compound; symmetry; case; method; remark; RPBE activation energy for NH3* dissociation [eV]; RPBE transition-state energy for NH3 dissociation [eV]; DFT-RPBE energy of side-by-side NH3 dissociation products [eV]
La18OTe35; Pm; (001) face; RPBE; on the OTe8 side of (001), N next to La, H to O; 0.69; -0.07; -0.11